Task: estimate the SCAN result for a (010)-oriented surface of baddeleyite titanium dioxide (4.9 Å slab) (remark: doubtful: it includes the strain energy of another functional's geometry).
Answer: surface energy σ 2.00 J m⁻²
In the lab, TiO2 (rutile, P42/mnm) shows a mean surface energy of 2.2 J/m² (surface enthalpy).

Q: What does BEEF-vdW give for the (001) surface of CrB4 (Pnnm) (7.1 Å film) (remark: doubtful: it includes the strain energy of another functional's geometry)?
A: The surface energy σ is 3.34 J m⁻².

Q: What does r2SCAN give for the (001) surface of Ca4In2O (I41/amd) (20.5 Å film)?
A: The surface energy σ is 0.78 J m⁻².

Task: estimate the PET-OMat-S (machine-learned potential) result for a (110)-oriented surface of CrTiZrN$_3$ (I4mm, tetragonal) (4.3 Å slab).
Answer: surface energy σ 0.98 J m⁻²

Task: estimate the LDA+U result for a (10$\bar{1}$0)-oriented surface of delafossite copper gallium oxide (6.9 Å slab) (remark: doubtful: it includes the strain energy of another functional's geometry).
Answer: surface energy σ 2.14 J m⁻²

Q: What does MEAM (force field) give for a (100)-oriented surface of V$_5$Pd$_7$ (C2/m, monoclinic) (8.1 Å slab)?
A: The surface energy σ is 2.25 J m⁻².

Q: What does r²SCAN+rVV10 give for a (11$\bar{2}$0)-oriented surface of RbMgCrF$_6$ (P312, trigonal) (5.2 Å slab) (remark: doubtful: it includes the strain energy of another functional's geometry)?
A: The surface energy σ is 0.76 J m⁻².

Task: estimate the PBEsol result for a (010)-oriented surface of Mn$_2$Rh$_3$Ge (Cmmm, orthorhombic) (12.8 Å slab).
Answer: surface energy σ 1.65 J m⁻²

Task: estimate the MS-PBEl result for a (100)-oriented surface of ordered Mg$_{0.5}$Cd$_{0.5}$S (Pna2$_1$, orthorhombic) (3.5 Å slab) (remark: doubtful: it includes the strain energy of another functional's geometry).
Answer: surface energy σ 0.31 J m⁻²

Q: What does rev-vdW-DF2 give for a (001)-oriented surface of ScPtAg (P4/nmm, tetragonal) (8.7 Å slab) (remark: doubtful: it includes the strain energy of another functional's geometry)?
A: The surface energy σ is 1.64 J m⁻².

Task: estimate the SG4 result for a (100)-oriented surface of YCo$_2$Ge$_2$ (P4/nmm, tetragonal) (6.0 Å slab).
Answer: surface energy σ 1.76 J m⁻²

Task: estimate the r²SCAN+SOC result for a (100)-oriented surface of Mg$_2$IrSi$_2$ (P4/mbm, tetragonal) (6.2 Å slab).
Answer: surface energy σ 1.56 J m⁻²

Task: estimate the PBEsol result for the (100) surface of Li2RaGeSe4 (I-42m) (3.5 Å film).
Answer: surface energy σ 0.40 J m⁻²

Task: estimate the LDA result for a (010)-oriented surface of Sc$_3$As$_2$S (Immm, orthorhombic) (10.7 Å slab) (remark: doubtful: it includes the strain energy of another functional's geometry).
Answer: surface energy σ 0.85 J m⁻²

Task: estimate the HSE06 result for a (110)-oriented surface of Ti$_3$MoNi$_2$ (P4/mmm, tetragonal) (8.7 Å slab) (remark: doubtful: it includes the strain energy of another functional's geometry).
Answer: surface energy σ 2.11 J m⁻²

Q: What does PET-OMAD-S (machine-learned potential) give for a (10$\bar{1}$1)-oriented surface of Ti$_7$Sn$_4$ (R$\bar{3}$m, rhombohedral) (4.8 Å slab)?
A: The surface energy σ is 1.58 J m⁻².

Task: estimate the PBEsol result for a (001)-oriented surface of orthorhombic YbCoO$_3$ (10.0 Å slab).
Answer: surface energy σ 1.76 J m⁻²

Task: estimate the r2SCAN result for a (100)-oriented surface of Cu$_2$In$_2$Sb (C2/m, monoclinic) (17.2 Å slab) (remark: doubtful: it includes the strain energy of another functional's geometry).
Answer: surface energy σ 0.52 J m⁻²

Q: What does PBEsol give for a (11$\bar{2}$0)-oriented surface of Zr$_2$VC (P6$_3$/mmc, hexagonal) (4.8 Å slab)?
A: The surface energy σ is 1.97 J m⁻².

Task: estimate the r2SCAN result for a (001)-oriented surface of Sc$_3$Cu (Pnma, orthorhombic) (9.0 Å slab).
Answer: surface energy σ 1.66 J m⁻²

Task: estimate the mBEEF result for the (11-20) surface of LiCaSn (P-6m2) (4.9 Å film) (remark: doubtful: it includes the strain energy of another functional's geometry).
Answer: surface energy σ 0.71 J m⁻²

Task: estimate the PBEsol result for the (11-20) surface of TiSe (P-6m2) (6.7 Å film).
Answer: surface energy σ 1.47 J m⁻²

Task: estimate the PBEsol result for a (100)-oriented surface of BaCuSn (P4/nmm, tetragonal) (7.0 Å slab).
Answer: surface energy σ 0.70 J m⁻²

Q: What does r²SCAN+SOC give for a (110)-oriented surface of Pd$_8$Zn$_2$Sb (C2/m, monoclinic) (11.6 Å slab) (remark: doubtful: it includes the strain energy of another functional's geometry)?
A: The surface energy σ is 1.54 J m⁻².

Q: What does MS0 give for a (100)-oriented surface of Co$_4$Ni (C2/m, monoclinic) (10.6 Å slab) (remark: doubtful: it includes the strain energy of another functional's geometry)?
A: The surface energy σ is 2.70 J m⁻².

Task: estimate the PBEsol result for the (100) surface of Sc2GeTe4 (I-4m2) (5.8 Å film).
Answer: surface energy σ 0.27 J m⁻²

Task: estimate the PBEsol result for a (100)-oriented surface of ordered Mg$_{0.2}$Cd$_{0.4}$Hg$_{0.4}$S (I$\bar{4}$m2, tetragonal) (4.1 Å slab).
Answer: surface energy σ 0.32 J m⁻²

Q: What does WC give for the (110) surface of KTlSe3 (Cmc21) (6.0 Å film) (remark: doubtful: it includes the strain energy of another functional's geometry)?
A: The surface energy σ is 0.25 J m⁻².

Q: What does PBEsol give for a (001)-oriented surface of ScFe$_4$P$_2$ (P4$_2$/mnm, tetragonal) (8.8 Å slab)?
A: The surface energy σ is 2.69 J m⁻².

Q: What does LDA give for a (100)-oriented surface of BaCoAuP (P4/nmm, tetragonal) (3.8 Å slab) (remark: doubtful: it includes the strain energy of another functional's geometry)?
A: The surface energy σ is 1.28 J m⁻².

Task: estimate the vdW-DF-C09 result for a (101)-oriented surface of BaMgPF (P4/nmm, tetragonal) (7.8 Å slab) (remark: doubtful: it includes the strain energy of another functional's geometry).
Answer: surface energy σ 1.00 J m⁻²

Q: What does PBEsol+SOC give for a (001)-oriented surface of neptunium arsenide (Fm$\bar{3}$m, cubic) (11.4 Å slab)?
A: The surface energy σ is 1.06 J m⁻².